optB88-vdW//rev-vdW-DF2 gives CH3O adsorbed on Mo(110) precovered with 1.1 PhMe per nm² (in-plane cell area 1.75 nm²) (remark: the same calculation in rev-vdW-DF2 missed its lab check on clean surfaces; the clean surface's cell may differ in width) a change in adsorption energy from the clean surface (positive if weaker) of 0.06 eV.
rev-vdW-DF2 gives NH₃ on the Rh(211) surface at a hexafluoroacetylacetonate precoverage of 1.7 nm⁻² (1.78 nm² cell, hfac: hexafluoroacetylacetonate) (remark: this method missed its lab check on clean surfaces; the layer has a lower arrangement that the search missed; the search may have missed a lower arrangement of the layer; the clean surface's cell may differ in width) a change in adsorption energy from the clean surface (positive if weaker) of -0.43 eV.
optB88-vdW//rev-vdW-DF2 gives OOH on Ru(0001) with 5.9 preadsorbed C₂H₅ per nm² (in-plane cell area 1.02 nm²) (remark: the same calculation in rev-vdW-DF2 missed its lab check on clean surfaces; an adsorbed state may be short-lived; a bond is so stretched that an adsorbate may be little more than its pieces; includes a transfer of charge that depends on the cell, and is probably overstated) a change in adsorption energy from the clean surface (positive if weaker) of 0.66 eV.
rev-vdW-DF2 predicts that Ru(acac)2(CO)2 adsorbed on Al-terminated RuAl(100) precovered with 14.9 Al per nm² (1.61 nm² cell, acac: acetylacetonate) (remark: this method missed its lab check on clean surfaces; the program warned about an electronic state; an adsorbed state may be short-lived; the layer is metastable; the clean surface was searched harder than the layer; it binds differently on the clean surface) has a change in adsorption energy from the clean surface (positive if weaker) of 3.01 eV.
rev-vdW-DF2 predicts that (CH₃)₃CNH₂ on the Ir(111) surface at a hexafluoroacetylacetonate precoverage of 1.9 nm⁻² (1.61 nm² cell, hfac: hexafluoroacetylacetonate) (remark: this method missed its lab check on clean surfaces; the clean surface's cell may differ in width) has a change in adsorption energy from the clean surface (positive if weaker) of -0.38 eV.